Calculated properties

Q: What does r2SCAN+rVV10 with HSE06 band edges give for N on S's site in NbS3-I (space group P-1) (site 2i at 0.04 0.13 0.84)?
A: The transition level ε(+1/0) measured from the VBM is 0.50 eV, the transition level ε(+1/0) measured down from the CBM is 0.60 eV, the transition level ε(0/-1) measured from the VBM is 0.92 eV and the transition level ε(0/-1) measured down from the CBM is 0.17 eV.

Q: What does DFT-HSE06 give for Ge incorporated on the P sublattice in CaP (space group P-62m, hexagonal) (Wyckoff site 4h, x = 1/3, y = 2/3, z = 0.2)?
A: The transition level ε(+1/0) measured from the VBM is 0.11 eV, the transition level ε(+1/0) measured down from the CBM is 0.90 eV, the transition level ε(0/-1) measured from the VBM is 0.52 eV and the transition level ε(0/-1) measured down from the CBM is 0.49 eV.

Task: estimate the DFT-HSE06 result for H vacancy in C6H2PO2F5 (space group P21) (site 2a at 0.47 0.0 0.89).
Answer: transition level ε(+1/0) measured from the VBM 1.77 eV, transition level ε(+1/0) measured down from the CBM 3.27 eV, transition level ε(0/-1) measured from the VBM 2.70 eV and transition level ε(0/-1) measured down from the CBM 2.34 eV

Task: estimate the r2SCAN+rVV10 with HSE06 band edges result for vanadium incorporated on the Cd sublattice in ordered CdTe0.25Se0.5S0.25 (space group I-42m, tetragonal).
Answer: transition level ε(+1/0) measured from the VBM 1.25 eV and transition level ε(+1/0) measured down from the CBM 0.31 eV

Task: estimate the r2SCAN+rVV10 with HSE06 band edges result for N incorporated on the Te sublattice in TiGeTe6 (space group C2/m, monoclinic) (Wyckoff site 4i, x = 0.37, y = 0, z = 0.54).
Answer: transition level ε(0/-1) measured from the VBM 0.01 eV and transition level ε(0/-1) measured down from the CBM 0.55 eV

Q: What does r2SCAN+rVV10 with HSE06 band edges give for O vacancy in C7H7NO6Sr (space group P-1) (site 2i at 0.35 0.85 0.47)?
A: The transition level ε(+2/0) measured from the VBM is 2.10 eV and the transition level ε(+2/0) measured down from the CBM is 2.67 eV.

Q: What does DFT-HSE06 give for a W–La defect pair (W_Hf–La_Zr) in ordered Hf0.5Zr0.5O2 (space group Pc, monoclinic) (chemically ordered alloy) (remark: some electrons of La_Zr–W_Hf(-4) may be the host's own; some electrons of La_Zr–W_Hf(-5) may be the host's own; La_Zr–W_Hf(-5) may not be converged)?
A: The transition level ε(-4/-5) measured from the VBM is 5.49 eV and the transition level ε(-4/-5) measured down from the CBM is 0.10 eV.

Task: estimate the DD-RSH-CAM result for a Se vacancy in GeSeS (space group P21/c, monoclinic) (remark: further charges may be stable).
Answer: transition level ε(+2/0) measured from the VBM 0.87 eV, transition level ε(+2/0) measured down from the CBM 2.32 eV, transition level ε(0/-2) measured from the VBM 2.55 eV and transition level ε(0/-2) measured down from the CBM 0.65 eV

Q: What does DFT-HSE06 give for an Al self-interstitial in sodalite-type Ca4Al6O13 (remark: further charges may be stable)?
A: The transition level ε(+3/+2) measured from the VBM is 3.04 eV, the transition level ε(+3/+2) measured down from the CBM is 2.52 eV, the transition level ε(+2/+1) measured from the VBM is 4.04 eV and the transition level ε(+2/+1) measured down from the CBM is 1.52 eV.

Task: estimate the r2SCAN+rVV10 with HSE06 band edges result for a Cu vacancy in Cu2HgSiTe2Se2 (space group C2, monoclinic).
Answer: transition level ε(0/-1) measured from the VBM 0.02 eV and transition level ε(0/-1) measured down from the CBM 0.82 eV

Task: estimate the r2SCAN with HSE06 band edges result for a Ta antisite on the Mg site in Mg2TaN3 (space group C2/m, monoclinic) (crystallographic site 2d, (x, y, z) = (0, 0.5, 0.5)) (remark: further charges may be stable).
Answer: transition level ε(+3/+2) measured from the VBM 2.11 eV, transition level ε(+3/+2) measured down from the CBM 0.02 eV, transition level ε(+2/+1) measured from the VBM 2.12 eV, transition level ε(+2/+1) measured down from the CBM 0.01 eV, transition level ε(+1/0) measured from the VBM 2.13 eV and transition level ε(+1/0) measured down from the CBM 0.00 eV

Task: estimate the DFT-HSE06 result for C on N's site in SrMg2N2 (space group P-3m1).
Answer: transition level ε(+2/+1) measured from the VBM 0.62 eV, transition level ε(+2/+1) measured down from the CBM 2.29 eV, transition level ε(+1/0) measured from the VBM 0.65 eV, transition level ε(+1/0) measured down from the CBM 2.26 eV, transition level ε(0/-1) measured from the VBM 1.33 eV and transition level ε(0/-1) measured down from the CBM 1.58 eV

Task: estimate the DFT-HSE06 result for Li incorporated on the Mg sublattice in Ca5MgTe6 (space group C2/m, monoclinic).
Answer: transition level ε(0/-1) measured from the VBM 0.04 eV and transition level ε(0/-1) measured down from the CBM 2.34 eV

Q: What does DFT-HSE06 give for Ag incorporated on the Hf sublattice in monoclinic HfO2 (space group P21/c, monoclinic)?
A: The transition level ε(+1/0) measured from the VBM is 0.55 eV, the transition level ε(+1/0) measured down from the CBM is 5.17 eV, the transition level ε(0/-1) measured from the VBM is 0.81 eV, the transition level ε(0/-1) measured down from the CBM is 4.91 eV, the transition level ε(-1/-2) measured from the VBM is 1.99 eV and the transition level ε(-1/-2) measured down from the CBM is 3.72 eV.

Q: What does r2SCAN with HSE06 band edges give for F incorporated on the O sublattice in FrSc(SeO4)2 (space group P-3, trigonal) (crystallographic site 2d, x/a = 1/3, y/b = 2/3, z/c = 0.13)?
A: The transition level ε(0/-1) measured from the VBM is 3.12 eV and the transition level ε(0/-1) measured down from the CBM is 3.09 eV.

Task: estimate the DFT-HSE06 result for a vanadium vacancy in tetragonal scheelite BiVO4.
Answer: transition level ε(+2/-1) measured from the VBM 1.43 eV, transition level ε(+2/-1) measured down from the CBM 1.86 eV, transition level ε(-1/-5) measured from the VBM 1.57 eV and transition level ε(-1/-5) measured down from the CBM 1.71 eV